Simulation summary

A neutral Xe interstitial in LaOs2B2 (space group Fddd) (30-atom cell, from the pure elements) was studied in SG4 (remark: doubtful: it includes the strain energy of another functional's geometry), where its formation energy equals 8.85 eV.
Within LDA, germanium-site aluminum (site 6 of 8) in Ge4Si3 (space group Cm) (1 in 24) (remark: doubtful: it includes the strain energy of another functional's geometry) is found to have a ΔE_sub of 0.32 eV.
Within PBEsol, Al4SnGeTe2 (space group I-4) is found to have an E_f of -0.10 eV per atom.
Within r2SCAN, the (001) face of Ca3RhCu (space group Pmmn) (12.9 Å film) is found to have a surface energy per unit area of 0.64 J/m².